Simulation summary

hydroxylated (-111) surface of monoclinic HfO<sub>2</sub> with 2.3 terminal and 2.3 bridging OH groups per nm², surface Hf atom (bonded to 6 O, and to O of the adsorbate; 1.8 Å below the adsorbate-free surface's top heavy atom) beside intact adsorbed EtCOOH, surface concentration Γ = 0.76 nm⁻² | r2SCAN+rVV10 (remark: at best metastable, as a reacted form is lower) | minimum Hf–O bond length 2.08 Å | longest Hf–O bond length 2.25 Å | Hf–O bond length to the adsorbate 2.19 Å